LiTaF6 [Fm-3m] by PBEsol -> calculated least direct gap 6.35 eV
rhombohedral K$_4$CdP$_2$ [R$\bar{3}$m] by HSE06 -> calculated least direct gap 1.62 eV
Hg3BeTe4 [P-43m] by HSE06 -> calculated least direct gap 0.92 eV
hexagonal RbScO$_2$ [P6$_3$/mmc] by HSE06 -> calculated least direct gap 5.56 eV
cubic Cs$_2$LiLuBr$_6$ [Fm$\bar{3}$m] by HSE06 -> calculated least direct gap 5.63 eV